DFT results

1. RuAl (Pm-3m), Ru on Al's site: RPBE local magnetic moment of the Ru defect atom along the cell's 1.27 μB